Crystal	Case	Theory	Shortest bond length between an N atom of the adsorbate and an Y atom of the surface [Å]	Shortest bond length between an H atom of the adsorbate and an Y atom of the surface [Å]	Shortest bond length between an Si atom of the adsorbate and an O atom of the surface [Å]	Largest change in d(Si–H) from the free to the adsorbed molecule [Å]	Largest change in d(Si–N) from the free to the adsorbed molecule [Å]
trisilylamine adsorbed on fluorinated bixbyite Y2O3(111), with 3.1 bridging F per nm²	undissociated, 0.52 molecules/nm²	r2SCAN+rVV10	2.67	2.31	1.69	0.150	0.063